Calculated properties

## rutile SnO2 (P4_2/mnm, #136), (In_{Sn}–F_{O}) defect complex, charge +1, spin 1/2, about Cs symmetry, nucleus: Sn with 6 O at 2.05 to 2.08 Å, 4.87 Å from the atom with the most spin, mean of 2 alike
HSE06 hybrid DFT results
remark: the isotropic part lacks core polarization
A(¹¹⁹Sn) principal value (smallest in magnitude): 12.2 MHz
A(¹¹⁹Sn) principal value (middle in magnitude): 14.6 MHz
largest-magnitude ¹¹⁹Sn A-tensor principal component: 14.6 MHz